monoclinic hafnium oxide, silicon-carbon pair (Si_Hf–C_O), charge +3, spin 1/2, on the O site with 3 Hf at a mean 2.08 Å, about C1 symmetry, nucleus: Hf with 7 O at 2.02 to 2.32 Å, 3.35 Å from the atom with the most spin; hybrid DFT (HSE06) (remark: the isotropic part lacks core polarization); hafnium-177 hyperfine interaction tensor eigenvalue closest to zero: 9.12 MHz; intermediate-magnitude principal value of the ¹⁷⁷Hf hyperfine tensor: 9.27 MHz; ¹⁷⁷Hf principal hyperfine coupling constant (largest in magnitude): 11.7 MHz